Q: What does r2SCAN give for La2IrPtZn4 in Amm2?
A: The modulus of elasticity in shear is 23.6 GPa, the modulus of elasticity in tension is 64.3 GPa, the ν is 0.36, the theoretical density is 9.61 g/cm³, the bulk modulus B is 68.0 GPa and the universal anisotropy index A^U is 6.9.

Q: What does r2SCAN give for tetragonal Ni$_2$YGeP in I4mm, No. 107?
A: The free-carrier plasma frequency is 4.78 eV, the RMS Fermi velocity is 5.56 ×10⁵ m/s, the ρ·λ is 12.3 ×10⁻¹⁶ Ω m², the min. plasma freq. is 4.18 eV, the maximum plasma frequency is 5.79 eV and the ρ × λ (best axis) is 9.12 ×10⁻¹⁶ Ω m².

Q: What does r2SCAN give for triclinic Er$_2$(C$_2$O$_4$)(HPO$_3$)$_2$·4H$_2$O in P$\bar{1}$, No. 2?
A: The avg. Bader vol. (Er) is 12.2 Å³, the avg. Bader vol. (H) is 3.4 Å³, the avg. Bader vol. (C) is 4.6 Å³, the avg. Bader vol. (P) is 3.7 Å³ and the avg. Bader vol. (O) is 16.0 Å³.

Task: estimate the r2SCAN result for monoclinic Zn$_2$Pt$_8$Nb in C2/m, No. 12.
Answer: ε′(633 nm) 0.64 and ε$_2$ at 633 nm 33

Q: What does r2SCAN give for orthorhombic Ga$_2$Ba$_3$Si$_3$ in Cmcm, No. 63?
A: The ⟨ε$_2$^inter⟩ (800–2500 nm) is 16.

Task: estimate the r2SCAN+rVV10 result for monoclinic Ta$_2$CuS$_6$ in C2/m, No. 12.
Answer: avg. Bader vol. (Cu) 12.6 Å³, avg. Bader vol. (Ta) 11.8 Å³ and avg. Bader vol. (S) 23.1 Å³

Task: estimate the r2SCAN result for tetragonal Os$_2$SrRb$_2$O$_7$ in I4/mmm, No. 139.
Answer: effective mass of conduction electrons within the a–b plane 0.58 mₑ

Q: What does r2SCAN+rVV10 give for monoclinic Sr$_6$SeS$_5$ in C2/m, No. 12?
A: The electron effective mass is 0.41 mₑ.

Task: estimate the r2SCAN result for trigonal Zn$_2$Cu$_2$CaBa in P$\bar{3}$m1, No. 164.
Answer: cell volume per atom 23.1 A^3/atom

Task: estimate the r2SCAN+rVV10 result for cubic V$_2$AlTe$_4$ in Fd$\bar{3}$m, No. 227.
Answer: magnetization M 0.71 μB per atom

Q: What does r2SCAN give for trigonal ReY$_2$Ba$_3$O$_9$ in P$\bar{3}$m1, No. 164?
A: The DOS(E$_F$) (with SOC) is 0.17 per eV per atom.

Q: What does r2SCAN give for monoclinic NiPSe in P2$_1$/c, No. 14?
A: The N(E$_F$) is 0.52 per eV per atom.

Q: What does r2SCAN give for La2Cu2Al3 in C2/m?
A: The imaginary part of the interband dielectric function at 3 eV is 12 and the imaginary part of the interband dielectric function at 5 eV is 7.8.

Task: estimate the r2SCAN result for Zr6CoRh5 in Immm.
Answer: number of electrons in occupied 4d states per Zr atom 2.9, occupied Zr 4d band centre relative to E$_F$ -2.89 eV, number of electrons in occupied 3d states per Co atom 7.7, occupied Co 3d band centre relative to E$_F$ -2.57 eV, number of electrons in occupied 4d states per Rh atom 8.3 and occupied Rh 4d band centre relative to E$_F$ -3.27 eV

Task: estimate the r2SCAN+U result for monoclinic FeMn$_2$Li$_3$O$_6$ in C2/m, No. 12.
Answer: ΔE$_f$ -2.06 eV atom⁻¹

Q: What does r2SCAN give for tetragonal Pd$_9$Fe$_2$Mg in P4/mmm, No. 123?
A: The calculated VBM–CBM gap is 0.00 eV.

Task: estimate the HSE06 result for monoclinic VCrCs$_2$Br$_6$ in C2/m, No. 12.
Answer: maximum magnitude of the atomic-sphere moment μ(Cr) 3.54 μB and maximum magnitude of the atomic-sphere moment μ(V) 2.56 μB

Q: What does r2SCAN give for monoclinic AuPd$_6$La$_2$B in C2/m, No. 12?
A: The width of the energy range where the principal components of Re ε differ in sign is 0.00 eV and the ⟨ε$_2$^inter⟩ (800–2500 nm) is 34.

Task: estimate the r2SCAN result for tetragonal Sn$_2$PdRuTa$_2$ in I$\bar{4}$2d, No. 122.
Answer: number of electrons in occupied 5d states per Ta atom 3.8, centre of gravity of the occupied Ta 5d states with respect to the top of the valence band -1.91 eV, number of electrons in occupied 4d states per Ru atom 7.4, centre of gravity of the occupied Ru 4d states with respect to the top of the valence band -2.31 eV, number of electrons in occupied 4d states per Pd atom 9.1 and centre of gravity of the occupied Pd 4d states with respect to the top of the valence band -4.19 eV

Q: What does r2SCAN give for Ca2IrPd3Si4 in P-4m2?
A: The absorption cross section per unit volume of a small sphere in water from 400 to 700 nm is 27 μm²/μm³ and the absorption cross section per unit volume of a small sphere in water from 700 to 1350 nm is 4.9 μm²/μm³.

Q: What does r2SCAN give for orthorhombic In$_5$Rh$_6$Zr in Cmmm, No. 65?
A: The Rh–In nearest-neighbor distance is 2.78 Å and the Zr–Rh nearest-neighbor distance is 2.78 Å.

Q: What does r2SCAN+rVV10 give for Cs2Ca2NpS6 in C2/m?
A: The hole effective mass along the b axis is 2.0 mₑ, the m$_h$* (9° from a) is 2.4 mₑ and the hole mass 9° off the ab-plane normal is 5.1 mₑ.

Task: estimate the r2SCAN result for orthorhombic Sn$_4$Pt$_2$SrBa in Amm2, No. 38.
Answer: avg. Bader vol. (Ba) 27.3 Å³, avg. Bader vol. (Sr) 21.0 Å³, avg. Bader vol. (Pt) 26.9 Å³ and avg. Bader vol. (Sn) 27.5 Å³

Q: What does r2SCAN+rVV10 give for tetragonal Pd$_2$BaP in I4$_1$/amd, No. 141?
A: The number of electrons in occupied 5p states per Ba atom is 6.0, the occupied Ba 5p band centre relative to E$_F$ is -13.71 eV, the number of electrons in occupied 4d states per Pd atom is 9.4, the occupied Pd 4d band centre relative to E$_F$ is -2.93 eV, the number of electrons in occupied 3p states per P atom is 4.1 and the occupied P 3p band centre relative to E$_F$ is -2.96 eV.